DFT results

Within GGA-PBEsol, Mg$_{2}$Cd$_{3}$AuCu$_{2}$ [C222, no. 21] is found to have an energy of formation of -0.11 eV/atom. Sr$_{2}$NiO$_{2}$ClI [I4mm, no. 107] was studied in GGA-PBEsol, where its energy of formation equals -2.01 eV/atom. CoLaNiSn2 [P4/nmm] was studied in PET-OMat-S (machine-learned potential), where its energy of formation equals -0.47 eV/atom. ZrSn$_{4}$S$_{4}$Se$_{6}$ [P3m1, no. 156] was studied in DFT-LDA, where its energy of formation equals -0.62 eV/atom. Within PET-MAD-S 1.6 (machine-learned potential), Ga$_{4}$Al$_{3}$As$_{7}$ [R3, no. 146] is found to have an energy of formation of -0.52 eV/atom. Within PET-OMAD-S (machine-learned potential), HfSn$_{2}$ZrS$_{8}$ [C2/m, no. 12] is found to have an energy of formation of -0.96 eV/atom. La$_{3}$Cu$_{4}$Ge$_{4}$ [I$\bar{4}$3m, no. 217] was studied in SevenNet-l3i5 (machine-learned potential), where its energy of formation equals -0.54 eV/atom. Within r2SCAN-L, Hg$_{3}$SnSeTe$_{3}$ [R3m, no. 160] (remark: doubtful: it includes the strain energy of another functional's geometry) is found to have an energy of formation of -0.11 eV/atom. Within GGA-PBEsol, Zr$_{12}$Al$_{5}$InN$_{6}$ [P$\bar{6}$2m, no. 189] is found to have an energy of formation of -1.22 eV/atom. Within SOGGA, Rb2KAg3Bi2 [R-3m] is found to have an energy of formation of -0.17 eV/atom. SrRh$_{2}$SiGe [I4mm, no. 107] was studied in MS1 (remark: doubtful: it includes the strain energy of another functional's geometry), where its energy of formation equals -0.84 eV/atom. ScTe (scandium monotelluride) [P6$_{3}$/mmc, no. 194] was studied in r²SCAN, where its energy of formation equals -1.33 eV/atom. Within HSE, NaBiPb$_{2}$O$_{6}$ [C2/m, no. 12] is found to have an energy of formation of -0.89 eV/atom. Within HSE, Pb$_{3}$H$_{4}$Br$_{2}$ [P$\bar{3}$m1, no. 164] is found to have an energy of formation of 0.00 eV/atom. Within SOGGA11, Lu$_{4}$P$_{3}$Bi [Pm$\bar{3}$m, no. 221] is found to have an energy of formation of -1.52 eV/atom. Within SevenNet-0 (machine-learned potential), Sn$_{2}$GeSi [I$\bar{4}$2d, no. 122] is found to have an energy of formation of 0.09 eV/atom. Y4SiPTe2 [Imma] was studied in GGA-PBEsol, where its energy of formation equals -1.34 eV/atom. Within BEEF-vdW, Cd$_{3}$Be$_{2}$Se$_{4}$Te [R3m, no. 160] is found to have an energy of formation of -0.46 eV/atom. Within r²SCAN, In3B2P5 [P4/mmm] is found to have an energy of formation of 0.54 eV/atom. W$_{2}$Se [C2/m, no. 12] was studied in DFT-LDA (remark: doubtful: it includes the strain energy of another functional's geometry), where its energy of formation equals 0.13 eV/atom. K$_{2}$Li$_{4}$UO$_{6}$ [P$\bar{3}$m1, no. 164] was studied in HSE, where its energy of formation equals -2.22 eV/atom. PtPdSi2 [Pmc21] was studied in GGA-PBEsol, where its energy of formation equals -0.68 eV/atom. VCo$_{4}$Ge$_{6}$ [I$\bar{4}$2m, no. 121] was studied in GGA-PBEsol, where its energy of formation equals -0.19 eV/atom. Os$_{4}$IrCoSi$_{2}$ [P$\bar{4}$m2, no. 115] was studied in GGA-PBEsol, where its energy of formation equals -0.02 eV/atom. Ti$_{2}$MoRh [Fm$\bar{3}$m, no. 225] was studied in LAK (remark: doubtful: it includes the strain energy of another functional's geometry), where its energy of formation equals -0.50 eV/atom. Cu8Ga [I4/mmm] was studied in r²SCAN, where its energy of formation equals -0.04 eV/atom. Pb$_{2}$Cd$_{3}$S$_{3}$Se$_{2}$ [R3m, no. 160] was studied in SOGGA (remark: doubtful: it includes the strain energy of another functional's geometry), where its energy of formation equals -0.41 eV/atom. YGaB$_{2}$O$_{6}$ [R$\bar{3}$, no. 148] was studied in DFT-LDA (remark: doubtful: it includes the strain energy of another functional's geometry), where its energy of formation equals -2.95 eV/atom. Rb$_{2}$K$_{2}$CdP$_{2}$ [R$\bar{3}$m, no. 166] was studied in PET-OMat-S (machine-learned potential), where its energy of formation equals -0.34 eV/atom. Within HSE, Ti$_{5}$C$_{3}$P$_{2}$ [R$\bar{3}$m, no. 166] is found to have an energy of formation of -1.14 eV/atom. Within optB88-vdW, InBiSSe$_{2}$ [P3m1, no. 156] (remark: doubtful: it includes the strain energy of another functional's geometry) is found to have an energy of formation of -0.53 eV/atom. Within HSE, Mn3Ag5 [P2/m] (remark: doubtful: it includes the strain energy of another functional's geometry) is found to have an energy of formation of 0.06 eV/atom.